## monoclinic SbGaCl$_6$ in C2
HSE06+D3 results
density: 3.052 g/cc
nearest-neighbor distance averaged over all atoms: 2.410 Å
lattice constant a: 6.468 Å
lattice parameter b: 11.25 Å
lattice parameter c: 6.412 Å
conventional-cell β: 109.5 degrees

## orthorhombic AgLi$_2$P in Cmcm
GGA-PBEsol results
density: 3.925 g/cc
nearest-neighbor distance averaged over all atoms: 2.490 Å
lattice constant a: 7.462 Å
lattice parameter b: 6.475 Å
lattice parameter c: 5.348 Å
average Li-site bond length (15 nearest neighbors): 3.020 Å